Simulation summary

Within r2SCAN+rVV10, a monoclinic SrBi$_2$O$_4$(100)/tetragonal GeO$_2$(100) junction is found to have a work of separation of 0.336 J/m², a shortest distance across of 3.19 Å and an interface dipole of -0.818 eV.
Within DFT (r2SCAN), TiSi/Cd$_2$SeTe(001) is found to have an interface energy of 0.314 J/m².
Within r2SCAN+rVV10, an orthorhombic Sr$_3$Sn$_2$O$_7$(100)/cubic InP(100) junction is found to have a work of separation of 0.987 J/m², a shortest distance across of 2.16 Å and an interface dipole of -1.91 eV.
Within HSE06 + spin-orbit coupling, a Cd$_x$Mg$_{1-x}$Te (x = 0.5)/MgTe heterostructure (substrate: Hg$_{0.25}$Mg$_{0.75}$Te(001)) is found to have an electron barrier from the first layer into the second of 0.544 eV, a hole barrier from the first layer into the second of 0.357 eV, a computed first layer's gap of 2.09 eV and a computed second layer's gap of 2.99 eV.
Within r2SCAN+rVV10 with HSE06 band edges, Im-3m V(100) on P21/c As2Se3(010), fit 2 (remark: this method failed a lab check: a barrier's change between two metals on one substrate) is found to have an electron barrier of 1.14 eV and a hole barrier of 0.821 eV.
Within r2SCAN+rVV10, a cubic TiNiSn(110)/orthorhombic GeS(001) junction is found to have a work of separation of 1.71 J/m², a shortest distance across of 2.22 Å and an interface dipole of -0.191 eV.
Within r2SCAN+rVV10, Re(0001) deposited on Ca-terminated CaZrO$_3$(010) (remark: this method failed a lab check: a work of adhesion's change between two substrates) is found to have a work of separation of 1.35 J/m², a work of adhesion (at most twice the metal's surface energy) of 1.35 J/m² and a contact angle of 125 degrees.
an orthorhombic PbZrO$_3$(001)/cubic NaBr(100) junction was studied in r2SCAN+rVV10, where its work of separation equals 0.929 J/m², its shortest distance across equals 2.49 Å and its interface dipole equals -1.03 eV.
Within r2SCAN+rVV10 with HSE06 band edges, In(101) deposited on KCl(001) is found to have an electron barrier of 2.89 eV.
P63/mmc Ti2AlN(0001) on Fm-3m Li3Sb(110), fit 4 was studied in r2SCAN+rVV10, where its shortest distance across equals 2.71 Å and its interface dipole equals 1.52 eV.
Within r2SCAN+rVV10, a cubic CaSe(100)/antifluorite Na$_2$O(110) junction is found to have a work of separation of 0.695 J/m², a shortest distance across of 2.26 Å and an interface dipole of 1.42 eV.
Within r2SCAN+rVV10, Pa-3 RuS2(100) on I-4 Cu2ZnSnS4(100) is found to have a work of separation of 0.978 J/m², a shortest distance across of 2.28 Å and an interface dipole of -0.230 eV.
MgB$_2$O$_4$ (magnesium metaborate) (space group C2/c, monoclinic) was studied in DFT (r2SCAN), where its formation energy equals -2.73 eV/atom.
a rhombohedral Ni$_3$Se$_2$(11$\bar{2}$0)/rhombohedral LaSb$_5$O$_{12}$(10$\bar{1}$4) junction, fit 2 was studied in r2SCAN+rVV10 (remark: this method failed a lab check: work of separation), where its work of separation equals 1.81 J/m².
a tetragonal MoO$_2$(100)/tetragonal PdHg(110) junction was studied in r2SCAN+rVV10, where its work of separation equals 0.630 J/m², its shortest distance across equals 2.40 Å and its contact potential equals 1.61 eV.
Within r2SCAN+rVV10 with HSE06 band edges, hexagonal Pd$_2$Si(10$\bar{1}$0)/thortveitite-type In$_2$Si$_2$O$_7$(010) (remark: this method failed a lab check: a barrier's change between two metals on one substrate) is found to have an electron barrier of 1.46 eV and a hole barrier of 3.32 eV.